Simulation summary

Crystal & Space group & System & Theory & Remark & Result \\
\hline
near-interfacial V_O in an amorphous ZrO₂/SiO₂ bilayer, both layers amorphous & - & a-SiO₂ side, 0.3 Å from interface 2, local coordination 1 Si + 2 Zr & TASK & one site in one model; one charge is only metastable; includes a wider rearrangement of the stack; the same calculation in HSE06 missed its lab check & E(+2/+1) − EV, with EV of amorphous ZrO₂ 5.07 eV \\
amorphous-phase GeS₂ & - & one Ne atom, bottleneck geometry for a single cell: centre to nearest atom of the empty glass 2.69 Å, shortest guest–glass separation Ne···S 2.78 Å & rev-vdW-DF2 on r2SCAN+rVV10 geometries & not checked against measurements; a learned potential made the glass; the top is approximate, as no saddle converged & overall permeation barrier along the optimal minimum-energy path (MEP) through the glass, referenced to the isolated gas species 0.23 eV; diffusion barrier (highest point on the lowest-barrier path through the glass, relative to the lowest-energy site) 0.31 eV \\
Ga₂O₃ with an amorphous structure & - & O atom (bonded to 3 Ga at 1.78 to 1.93 Å), sample 6, generated by quenching, no defect introduced & r2SCAN with semicore states & such values missed their lab check; a learned potential made the glass & ¹⁷O C_Q 5.66 MHz \\
amorphous ternary oxide containing gallium and zinc in a mole ratio of 5 to 1 & - & O atom (bonded to 2 Ga; 2.68 Å from the defect) at an O vacancy holding one H (charge +1; as H on metal; the missing O was bonded to 3 Ga; nearest metals Ga at 1.6 Å, Ga at 2.0 Å, Ga at 3.0 Å, Ga at 3.1 Å and Zn at 3.3 Å) & r²SCAN & such values missed their lab check; a learned potential made the glass; includes a lasting rearrangement of the glass & ¹⁷O C_Q -5.13 MHz; asymmetry parameter of the nuclear quadrupole interaction 0.62 \\
Os & #194 & free-standing (0001) nanofilm (thickness 1.08 nm), 5-atomic-layer slab, ordered H adsorption on the top side at a coverage of 7.7 × 10¹⁴ atoms/cm² & PBEsol on rescaled r2SCAN geometries & this method missed its lab check on elements' work functions & mean work function φ (upper and lower surfaces) 5.27 eV \\
NH₃* → NH₂* + H* on Rh(111) precovered with 1.3 hfac nm⁻² & - & 1.57 nm² cell, hfac: hexafluoroacetylacetonate & optB88-vdW//rev-vdW-DF2 & not checked against measurements & ΔE_rxn (species adsorbed separately) 0.52 eV \\
amorphous In2O3 & - & O atom (bonded to 3 In; 3.78 Å from the defect) at an O vacancy holding two H (charge +2; as one H on metal and a hydroxyl; the missing O was bonded to 4 In; nearest metals In at 2.0 Å, In at 2.3 Å, In at 2.4 Å, In at 2.9 Å and In at 4.0 Å) & LAK on r2SCAN geometries & such values missed their lab check; a learned potential made the glass & ¹⁷O C_Q 3.80 MHz \\
gaseous SnMe(CF3) & - & name: methyl(trifluoromethyl)tin & G0W0@ωB97X-D3(BJ)//ωB97X-D3(BJ) & not checked against measurements & binding energy of the occupied level numbered 14 from the HOMO, degenerate sets counted once 39.6 eV \\
isolated Mn adatom on Ir(111) under 3% biaxial compressive strain & - & - & transition-state theory on PBEsol with r2SCAN+rVV10's prefactor & not checked against measurements; only a scale, as the barrier is under 3 kT & rate constant k_hop(400 °C) per path, easiest direction 1.2e+11 s⁻¹ \\
zero-bias junction of FE Hf₀.₅Zr₀.₅O₂(001) (Pca2_1) with Ti-terminated TiN(111) on both sides & - & 8 cation planes thick, ordered alloy, rock-salt TiN strained to fit the film, abrupt single-domain model, polarization counted from cubic fluorite, with W in place of all the outermost cations and 1 O added for each outermost cation at its top interface, polarized toward the top interface, at the interface that the polarization points away from & r2SCAN+rVV10 & not checked against measurements & O(film)–Ti(electrode) contacts per unit interface area 22.7 per nm²; minimum d(O–Ti) across the interface (film O, electrode Ti) 2.07 Å; avg. contact length, film O to electrode Ti 2.15 Å; Zr(film)–Ti(electrode) contacts per unit interface area 13.9 per nm²; minimum d(Zr–Ti) across the interface (film Zr, electrode Ti) 2.96 Å; avg. contact length, film Zr to electrode Ti 3.49 Å \\
a-Al₂O₃/a-In₃GaZn₂O₈ stack & - & In atom (bonded to 5 O at 2.00 to 2.36 Å; 2.2 Å from the defect's centre; 0.2 Å into the amorphous Al2O3 from the interface) at an O vacancy (charge +2; 1.1 Å into the amorphous In3GaZn2O8 from the interface) in a stack & r2SCAN ΔSCF on HSE06 geometries & atoms' shifts narrowly missed their lab check; one small model of the interface; includes a wider rearrangement of the stack & ΔEB(In 3d) relative to the same atom in the defect-free system 0.80 eV \\
Ru & #194 & Sn randomly substituted for Ru, concentration of 12.0 per 100 host sites & r2SCAN on PBEsol geometries & - & approx. Ru share of PDOS(EF) 97 %; approx. Sn share of PDOS(EF) 3 % \\
alpha-As₂Se₃ & - & interstitial Cr & r2SCAN+rVV10 & this charge state isn't settled & Bader charge of the Cr atom in charge state +1 1.00 e \\
a-SiO₂/a-InGaZnO₄ stack & - & O atom (bonded to 1 O at 1.44 Å and 2 Ga at 1.93 to 2.11 Å; 4.2 Å from the defect's centre; 5.7 Å into the amorphous InGaZnO4 from the other interface) at interstitial O (charge 0; 6.2 Å into the amorphous InGaZnO4 from the interface) in a stack & HSE06 ΔSCF & atoms' shifts narrowly missed their lab check; one small model of the interface; includes a wider rearrangement of the stack; atoms move off their sites & O 1s CLS vs. mean BE inside defect-free a-InGaZnO₄ 2.05 eV \\
initially bare Si(100), with buckled dimers (p(2×2)), then modified (added H: 8.5 per nm²) & - & recoil ejection of SiH2 from the surface, kick along the outward normal to the group SiH2 as a whole, which has 2 Si-Si bonds to the surface and whose Si lies 1.28 Å below the highest atom, 1.18 nm² cell at 0 K & r2SCAN molecular dynamics & this method missed its lab check on differences between elements' cohesive energies; the threshold for a recoil of one of its atoms alone could be quite different & Eth for recoil ejection 6.14 eV; threshold recoil energy normalized to the frozen-atom removal energy 1.21 \\
H_Ti defect at a depth of 1.3 Å in Si-terminated C49-TiSi₂(021) & - & axes a < c < b, H sits at the side of the vacancy, whose formation is included & rev-vdW-DF2 & this method missed its lab check on pure metals; the real surface would probably be partly covered by its own adatoms; metastable, as the impurity lies lower away from the site & substitution energy of H for Ti, H from gaseous ½ H₂, Ti returned to solid Ti 2.90 eV; segregation energy ΔE_seg referenced to a like site 4.5 Å beneath the surface (negative values favour this site) -0.79 eV \\